| Crystal | Space group | System | Theory | Remark | Result |
|---|---|---|---|---|---|
| monoclinic hafnium(IV) oxide | P2₁/c | (La_Hf + Ca_Hf) complex | r²SCAN | the host may rearrange around Ca_Hf–La_Hf(0); the host may rearrange around Ca_Hf(0) | pair binding energy (positive means attraction) for (Ca_Hf-La_Hf)⁰ from Ca_Hf⁰ + La_Hf⁰ 0.87 eV |
| monoclinic zirconium(IV) oxide | - | (Fᵢ + F_O) complex | PBE0 | F_O–F_i(+2) can rearrange into a lower defect; F_O–F_i can rearrange into a lower defect; F_i(+1) can rearrange into a lower defect; F_i can rearrange into a lower defect | pair binding energy (positive means attraction) for (F_O-Fᵢ)²⁺ from F_O⁺ + Fᵢ⁺ -0.05 eV |
| alpha-aluminum(III) oxide | R-3c | (Hf_Al + Ge_Al) complex | PBE0 | - | pair binding energy (positive means attraction) for (Ge_Al-Hf_Al)²⁺ from Ge_Al⁺ + Hf_Al⁺ -0.38 eV; pair binding energy (positive means attraction) for (Ge_Al-Hf_Al)⁰ from Ge_Al⁻ + Hf_Al⁺ 1.40 eV; pair binding energy (positive means attraction) for (Ge_Al-Hf_Al)⁻ from Ge_Al⁻ + Hf_Al⁰ 1.42 eV; pair binding energy (positive means attraction) for (Ge_Al-Hf_Al)²⁻ from Ge_Al⁻ + Hf_Al⁻ 1.93 eV |
| α-quartz silicon(IV) oxide | P3₂21 | (Mg_Si + Mg_Si) complex | HSE06 | Mg_Si–Mg_Si(-4) may not be converged; Mg_Si–Mg_Si can rearrange into a lower defect | pair binding energy (positive means attraction) for Fermi energy at the conduction band edge -2.75 eV |
| HfZrO4 | Pc | Sc on Hf's site next to Y on Hf's site, an ordered alloy | HSE06 | the host may rearrange around Sc_Hf–Y_Hf(+1); the host may rearrange around Sc_Hf(+1) | pair binding energy (positive means attraction) for (Sc_Hf-Y_Hf)⁺ from Sc_Hf⁺ + Y_Hf⁰ 0.67 eV |